Simulation summary

Calculations on LiAu2In (space group Fm-3m) with r²SCAN, from the optical spectrum yield an intraband plasma energy ħω_p of 8.16 eV.
With at 0 K, r²SCAN, we obtain for Sr2ScO3F (space group I4mm) a largest clamped electro-optic coefficient of 5.55 pm/V, a n³r^S in the optimum orientation of 34.1 pm/V and a highest ratio of constant-strain n³r to relative permittivity along the field of 1.57 pm/V.
With r²SCAN, we obtain for CeCo6Ni6B6 (space group R-3m) a mean atomic volume of 9.8 A^3/atom.
With r²SCAN, we obtain for Rb2PbGeBr6 (space group Pc) a net magnetic moment μ of 0.00 Bohr magnetons per atom.
With r²SCAN, we obtain for niobium iron antimonide half-Heusler a ρ of 8.64 g/cm^3, an energy above the lowest-energy combination of other phases of -19 meV atom⁻¹ and an energy of cohesion of 4.80 eV per atom.
With r²SCAN+rVV10, we obtain for Sn2SeBr2 (space group C2/m) a lowest zone-centre optical mode frequency of -10 1/cm and a highest phonon frequency at Γ with the non-analytical term correction of 197 1/cm.
Calculations on indium(I) tetrafluoroborate (InBF4) (space group F-43m) with HSE (remark: without LO-TO splitting) yield a highest-frequency Γ mode without LO–TO splitting of 1073 1/cm.
With r²SCAN, we obtain for Ta2O4IBr (space group Amm2) an ion-clamped dielectric constant of 5.68.